Computed values

| crystal | symmetry | case | method | remark | result |
|---|---|---|---|---|---|
| Ag₂CuAl₂ | #166 | (0001) surface plane, 10.7 Å thick layer | DFT-PBEsol | doubtful | work function 4.70 eV |
| NbGe₂ (niobium digermanide) | #153 | Mo dopant on a Nb site, substituted fraction x = 1/9 | vdW-DF3-opt1 | - | density of states within about 0.4 eV of the Fermi level 0.363 states/eV per atom |
| Ca₂MgCu₄ | #140 | (101) surface plane, 15.0 Å thick layer | DFT-HSE06 | - | calculated band gap 0.00 eV |
| RhCo₂Ni | #156 | (112̄0) surface plane, 5.1 Å thick layer | DFT-PBEsol | - | surface energy 2.75 J/m² |
| MnGa₁₂ | #204 | Fe dopant on a Mn site, substituted fraction x = 1/4 | PET-OMat-S (machine-learned potential) | - | substitution energy 0.25 eV |
| Ni₃Fe | #129 | (100) surface plane, 6.1 Å thick layer | SOGGA | - | magnetic moment 1.22 μB per atom |
| Ag₂PdCoF₆ | #2 | (110) surface plane, 6.4 Å thick layer | HSEsol | - | electron affinity 5.68 eV |
| Sn₃Pt₂S₈Se₂ | #156 | As dopant on a S site (site 5 of 8), substituted fraction x = 1/24 | r²SCAN+D3(BJ) | - | substitution energy 0.90 eV |
| Al₅GaSe₆ | #8 | - | rev-vdW-DF2 | doubtful | electron effective mass 0.42 electron masses |
| MnNi₂Al₄ | #166 | neutral missing Mn atom, relative to the pure elements, supercell of 28 atoms | SevenNet-l3i5 (machine-learned potential) | - | formation energy 0.41 eV |
| NaCaIrH₆ | #216 | neutral missing Na atom, 72 atoms/cell | DFT-PBEsol | - | calculated widest gap near the Fermi level 3.087 eV; calculated gap between filled and empty levels 0.000 eV |
| Ca₆HfSe₆S₂ | #139 | - | PET-OMAD-S (machine-learned potential) | - | transverse speed of sound in a polycrystal 2.823 km/s; elastic Debye temperature 315.2 K |
| SrAuSbSe3 | P21/m | neutral Au vacancy, 24-atom cell, from the pure elements | DFT-r2SCAN | - | formation energy 0.57 eV |
| Li₄V₄Os₄SnPb₃ | #215 | - | SOGGA | - | bulk modulus 170 GPa |
| Pd₅Al₆ | #12 | - | DFT-r2SCAN | - | density of states within about 0.4 eV of the Fermi level 0.294 states/eV per atom |
| Sc₃Ti₃FeSb₂ | #189 | - | DFT-PBEsol | - | volume 19.2 Å³ per atom |
| Rh5Ge7 | I4mm | neutral Rh vacancy (5-fold site), 36-atom cell, Ge-rich | PET-OMAD-S (machine-learned potential) | - | formation energy 1.39 eV |
| Sc₃SiTe₂ | #12 | (010) surface plane, 6.0 Å thick layer | HSE12 | - | calculated band gap 0.00 eV |
| In₆TeS₂Se₃ | - | freestanding sheet | DFT-HSE06 | doubtful | ionization energy 6.31 eV |
| Ti₄RhPd | #123 | - | DFT-PBEsol | - | elastic constant C33 205.3 GPa; elastic constant C44 96.68 GPa; Poisson's ratio (Hill average) 0.309; longitudinal speed of sound in a polycrystal 5.980 km/s; transverse speed of sound in a polycrystal 3.143 km/s; elastic Debye temperature 422.5 K |
| LaScNi₂Sn₂ | #164 | (101̄0) surface plane, 7.6 Å thick layer | HSE03 | - | calculated band gap 0.00 eV |
| Ga3Al5P5As3 | Cm | Si substituting for Ga (site 3 of 3), 1 in 6 | PET-OMAD-S (machine-learned potential) | - | substitution energy 0.50 eV |
| V₂Pt | #69 | (001) surface plane, 17.6 Å thick layer | optB88-vdW | doubtful: it includes the strain energy of another functional's geometry | surface energy 3.48 J/m² |
| MgSn5Te6 | C2/m | (010) surface, 19.8 Å film | DFT-HSE06 | - | calculated smallest direct gap 0.688 eV |
| CrIr₂Pd | #166 | (112̄0) surface plane, 6.7 Å thick layer | DFT-HSE06 | - | work function 4.66 eV |
| edgarite (Nb₃FeS₆) | - | Cr dopant on a Fe site, substituted fraction x = 1/4 | DFT-r2SCAN | doubtful: the run may have ended in a false, metastable or unconverged electronic or spin state | substitution energy -1.48 eV |
| Na₃HgF₆ | #146 | neutral missing Na atom (site 2 of 3), 30 atoms/cell | DFT-PBEsol | doubtful: the average over energy may be far from the value at the Fermi level itself, and can even change the other way | density of states within about 0.4 eV of the Fermi level 0.572 states/eV per atom |
| ZrTa₂Al₄ | #139 | (101) surface plane, 8.4 Å thick layer | r²SCAN+SOC | - | density of states within about 0.2 eV of the Fermi level 0.635 states/eV per atom |
| BaInP | #62 | - | DFT-PBEsol | - | density of states within about 0.4 eV of the Fermi level 0.198 states/eV per atom |
| Co3Pt | I4/mmm | - | DFT-PBEsol | doubtful: it relaxed to a cell whose proportions differ from the given one's by over 8% | density of states within about 0.4 eV of the Fermi level 1.153 states/eV per atom; spin polarisation near the Fermi level -57.02 %; largest spin moment on one atom 1.775 μB |
| HRhS2 | Pmn21 | sheet, 3 layers | rVV10 | - | electron effective mass 0.22 electron masses |
| ZrSnS₄ | #31 | freestanding sheet, 1 layer thick | HLE17 | - | ionization energy 8.26 eV |